Simulation summary

| Compound | System | Method | Remark | Result |
|---|---|---|---|---|
| pristine Au(111) | Cl atom (bonded to 3 Au of the surface) of the adsorbed product of the step TiCl4 → TiCl3* + Cl*, adsorption density 0.86 nm⁻² | PBEsol ΔSCF on r²SCAN+rVV10 geometries | not checked against measurements; the real surface's full reconstruction is left out; the product may have lower forms | Cl 2p3/2 BE shift (after adding the work function of the surface without adsorbates, reference: Cl attached to Ti in TiCl4 vapor) -3.19 eV |
| hydroxyl-terminated α-Al2O3(0001) at a bridging OH coverage of 15.3 nm⁻² | Cl atom (in Cl3Ta; bonded to Ta; accepting an H bond from O; one of 2 alike) of the adsorbed product of the step O-H* + O-TaCl4* → (O)2TaCl3* + HCl (earlier: TaCl5 binds at O-H and loses Cl as HCl), adsorption density 0.73 nm⁻² | PBEsol ΔSCF on r²SCAN+rVV10 geometries | not checked against measurements; the product may have lower forms | core-level Cl 2p3/2 binding-energy shift relative to Cl bonded to Ta in gaseous TaCl5, a mean over 5 such atoms -3.35 eV |
| pristine Pt(111) | Cl atom (in Cl3MoO; bonded to Mo) of the adsorbed product of the step MoOCl4 → MoOCl3* + Cl*, adsorption density 0.94 nm⁻² | PBEsol ΔSCF on r²SCAN+rVV10 geometries | not checked against measurements; the program warned about the relaxation's electronic state; the product may have lower forms; a charge-transfer final state, so the main line may lie higher | Cl 2p3/2 BE shift (after adding the work function of the surface without adsorbates, reference: Cl attached to Mo in MoOCl4 vapor) -2.25 eV |
| clean m-HfO2(-111) | Cl atom (bonded to Hf of the surface) of the adsorbed product of the step SiCl3* → SiCl2* + Cl* (earlier: Si2Cl6 dissociates at its bond to SiCl3; SiCl3 = trichlorosilyl), adsorption density 0.76 nm⁻² | PBEsol ΔSCF on r²SCAN+rVV10 geometries | not checked against measurements; the product may have lower forms | Cl 2p3/2 core-electron binding energy shift (ΔCEBE) relative to Cl bound to Si in an isolated Si2Cl6 molecule -3.29 eV |
| bare Pd(111) | Cl atom (in Cl4Mo; bonded to Mo, and to Pd of the surface; one of 4 alike) of the adsorbed product of the step MoCl5 → MoCl4* + Cl*, coverage 0.95 per nm² | r²SCAN ΔSCF on r²SCAN+rVV10 geometries | not checked against measurements; may be in another magnetic state; the product may have lower forms; may include a change of magnetic state | Cl 2p3/2 BE shift (after adding the work function of the surface without adsorbates, reference: Cl attached to H in HCl vapor) -4.41 eV; Cl 2p3/2 BE shift due to final-state effects, referenced to Cl bound to H in HCl vapor (WF of the adsorbate-free surface added to the BE) -4.77 eV |
| hydroxylated anatase TiO2(001) surface (4.7 terminal OH/nm²) | Cl atom (bonded to Ti, and to Ti of the surface; accepting an H bond from O; one of 2 alike) of intact adsorbed TiCl4, adsorption density 0.78 nm⁻² | HSE06 ΔSCF on r²SCAN+rVV10 geometries | not checked against measurements; the real surface's full reconstruction is left out; a bond of the surface opens | Cl 2p3/2 core-electron binding energy shift (ΔCEBE) relative to Cl bound to Ti in an isolated TiCl4 molecule -1.30 eV |
| bare Ta(110) | Cl atom (bonded to 3 Ta of the surface) of the adsorbed product of the step BCl3 → BCl2* + Cl*, coverage 0.81 per nm² | r²SCAN ΔSCF on r²SCAN+rVV10 geometries | not checked against measurements; the product may have lower forms | Cl 2p3/2 BE shift (after adding the work function of the surface without adsorbates, reference: Cl attached to B in BCl3 vapor) -2.28 eV; Cl 2p3/2 BE shift, initial-state part (adsorbate-free surface WF added, reference: Cl bonded to B in gas-phase BCl3) 1.07 eV; Cl 2p3/2 BE shift due to final-state effects, referenced to Cl bound to B in BCl3 vapor (WF of the adsorbate-free surface added to the BE) -3.35 eV |
| bare hexagonal La2O3(0001) | Cl atom (bonded to Mo) of intact adsorbed MoO2Cl2, coverage 0.83 per nm² | HSE06 ΔSCF on r²SCAN+rVV10 geometries | not checked against measurements; a little less sure, as it converged slowly | Cl 2p3/2 core-electron binding energy shift (ΔCEBE) relative to Cl bound to Mo in an isolated MoO2Cl2 molecule -3.55 eV |